Simulation summary

* TiAl3 [I4/mmm], Sn migration by the vacancy mechanism, on Al's site, paired with a vacancy of Al: RPBE on r²SCAN geometries (remark: not checked against measurements; an upper bound; activation energies built on it missed their lab check) in-plane migration barrier, (001) plane 0.87 eV, upper bound on the 3D migration barrier 1.42 eV, highest saddle-point energy for solute jumps, relative to the most stable solute–vacancy pair 0.66 eV
* CoSi₂ (cobalt disilicide) [Fm3̄m], W hopping between interstitial positions: r²SCAN (remark: not checked against measurements) activation energy for migration in three dimensions 3.15 eV, transition-state solution energy of W, highest saddle, vs. elemental bulk W 3.97 eV
* Si surface vacancy on Si/Ta-terminated C40-TaSi₂(112̄0), ideal surface with the energetically preferred termination: r²SCAN (remark: this method missed its lab check on pure metals' adatoms; its lowest form is Si vacancy plus Si on Ta's site plus Ta on Si's site; this ideal face wouldn't be stable in equilibrium) Em∥, migration barrier in the [001] direction 1.93 eV, effective diffusion barrier along [001], formation energy plus migration barrier, stoichiometric crystal at 300 °C 3.15 eV, migration energy barrier Em along [001] with respect to the path's lowest metastable configuration 1.59 eV, Em (⊥ [001]) 1.65 eV, ΔEf + ΔEm for diffusive transport perpendicular to [001], stoichiometric crystal at 300 °C 2.87 eV, barrier height for diffusion across [001] (lowest metastable state on the path taken as zero) 1.31 eV
* diamond (carbon), vanadium hopping between interstitial positions, path: the lowest for long-range travel, charge 0: HSE06 E_mig 1.91 eV
* the Si vacancy on Ni/Si-terminated δ-Ni2Si(101), ideal cut, lowest-energy termination: RPBE (remark: the same calculation in r2SCAN missed its lab check on pure metals' adatoms) Em∥, migration barrier in the [010] direction 1.42 eV, effective diffusion barrier along [010], formation energy plus migration barrier, stoichiometric crystal at 300 °C 2.12 eV
* diffusion of the As interstitial or interstitialcy along the Σ7 (321)[-111] symmetric tilt grain boundary in diamond-cubic Si, charge 0: DD-PBE0 (remark: not checked against measurements) barrier height for diffusive migration along [1̄11] 2.12 eV, barrier height for diffusive migration along [14̄5] 2.12 eV, lowest activation energy for migration along the boundary minus that in the bulk 1.91 eV, migration barrier in the easiest direction minus the bulk's, plus the segregation energy -1.29 eV
* wurtzite gallium nitride [P6₃mc], V_Ga-mediated Hf_Ga diffusion, path: the lowest for long-range travel within one plane, charge -2: HSE06 (remark: not checked against measurements) E_mig 2.60 eV
* cubic aluminum arsenide, B hopping between interstitial positions, path: the lowest for long-range travel, charge +1: HSE06 (remark: not checked against measurements) E_mig 0.41 eV
* bixbyite In2O3 [Ia-3], Na migration by the interstitial mechanism, path: the lowest for long-range travel, charge +1: GGA-PBEsol (remark: not checked against measurements) E_mig 1.13 eV
* IrSi (iridium monosilicide) [Pnma], Si_Ir-V_Ir pair: r²SCAN (remark: this method missed its lab check on diffusion in compounds; the perfect crystal would probably distort at 0 K; a lower path may exist; the crystal distorts easily, so it may depend on the cell) Em (∥ a) 3.33 eV, migration energy Em (∥ b) 2.38 eV, Em (∥ b) from the lowest metastable minimum on the path 1.91 eV, c-axis migration barrier 3.13 eV
* sinoite (disilicon dinitride oxide), H hopping between interstitial positions, path: the lowest for long-range travel along one line, charge +1: GGA-PBEsol (remark: not checked against measurements) E_mig 1.37 eV
* zinc-blende Si₀.₅Ge₀.₅, K hopping between interstitial positions, an ordered alloy, path: the lowest for long-range travel, charge +1: HSE06 (remark: not checked against measurements) E_mig 1.52 eV
* Ta (tantalum) [Im3̄m], Al diffusing by the vacancy mechanism, substitutional on the Ta site, paired with V_Ta: PBEsol on r²SCAN geometries (remark: not checked against measurements) activation energy for migration in three dimensions 0.86 eV, highest saddle-point energy for solute jumps, relative to the most stable solute–vacancy pair 0.70 eV, solute–vacancy binding energy (positive = attractive) 0.38 eV
* Ca adatom on the Ca-terminated C15 Al₂Ca(111) surface, surface atoms displaced to the lowest-energy structure found in the as-cut cell: GGA-PBEsol (remark: the same calculation in r2SCAN missed its lab check on pure metals' adatoms; this form of the face wouldn't be stable in equilibrium) energy barrier to migration 0.22 eV, effective diffusion barrier, formation energy plus migration barrier, stoichiometric crystal at 300 °C 1.38 eV
* 4H-silicon carbide, Ta hopping between interstitial positions, path: the lowest for long-range travel within one plane, charge 0: r²SCAN (remark: not checked against measurements) E_mig 1.98 eV
* diffusion of the Rh vacancy in bulk RhAl: r²SCAN (remark: this method missed its lab check) E_mig 3.64 eV
* WC (tungsten carbide) [P6̄m2], Mn diffusing by the vacancy mechanism, substitutional on the C site, paired with V_C: PBEsol on r²SCAN geometries (remark: not checked against measurements; activation energies built on it missed their lab check) in-plane migration barrier, (001) plane 3.23 eV, upper bound on the 3D migration barrier 5.24 eV
* face-centered cubic gold, H hopping between interstitial positions, path: the lowest for long-range travel: r²SCAN E_mig 0.17 eV
* diffusion of the Al self-interstitial along the Σ5 (310)[001] symmetric tilt grain boundary in θ-CuAl2: RPBE (remark: not checked against measurements; may depend on the cell's width) barrier height for diffusive migration along [001] 0.87 eV, barrier height for diffusive migration along [13̄0] 1.14 eV
* CuAu-type In₀.₅Ga₀.₅As, Al hopping between interstitial positions, an ordered alloy, path: the lowest for long-range travel within one plane, charge +3: GGA-PBEsol (remark: not checked against measurements) E_mig 0.92 eV, pressure derivative of the migration barrier, dE_m/dP -7.2 Å³, slope of migration energy vs. tensile biaxial strain in the (001) plane 26 meV/%, lowest slope of migration energy versus tensile strain among orientations, uniaxial stress along [100] (tetragonal axes) 6 meV/%, upper limit over orientations of the change in hopping barrier per unit tensile strain, uniaxially stressed along [100] of the tetragonal cell 18 meV/%
* Cu [Fm-3m], Cu migration by the vacancy mechanism, self-diffusion: PBEsol on r²SCAN geometries (remark: not checked against measurements) activation energy for migration in three dimensions 0.82 eV
* Re₂Al [I4/mmm], Alᵢ: r²SCAN (remark: this method missed its lab check on diffusion in compounds; a lower path may exist) migration barrier in the basal plane 0.16 eV, Ea for diffusion in the a–b plane, formation energy included, stoichiometric material at 300 °C 7.70 eV, activation energy for basal migration, measured from the lowest-lying metastable configuration on the path 0.11 eV, c-axis migration barrier 1.25 eV, Q∥c (formation plus migration), stoichiometric crystal at 300 °C 8.79 eV, migration barrier along the c axis relative to the lowest metastable state on the path 1.20 eV
* Ti₂N (dititanium nitride) [P4₂/mnm], Co diffusing by the vacancy mechanism, substitutional on the Ti site, paired with V_Ti: PBEsol on r²SCAN geometries (remark: not checked against measurements; activation energies built on it missed their lab check) activation energy for migration in three dimensions 2.39 eV, highest saddle-point energy for solute jumps, relative to the most stable solute–vacancy pair 2.12 eV
* single Al vacancy at the mixed Al/Hf-terminated HfAl(001) surface (CrB type), unreconstructed surface: r²SCAN (remark: this method missed its lab check on pure metals' adatoms; this ideal face wouldn't be stable in equilibrium) Em∥, migration barrier in the [100] direction 0.81 eV, effective diffusion barrier along [100], formation energy plus migration barrier, stoichiometric crystal at 300 °C 1.69 eV